First-principles data

Compound & System & Theory & Shortest intermolecular H···H contact (molecule to inhibitor) [Å] & Height of the precursor Hf atom above the topmost heavy atom of the undisturbed layer [Å] & sum of the Bader net atomic charges over the adsorbed molecule [e] \\
\hline
bare Cu(111) surface & (cyclopentadienyl)tris(dimethylamido)hafnium adsorbed on a full inhibitor layer of butylamine (bound by BuNH2 → C4H10N* + ½ H2; 6.1 per nm²), surface cell area 1.48 nm² & r2SCAN+rVV10 & 2.28 & 4.5 & 0.00 \\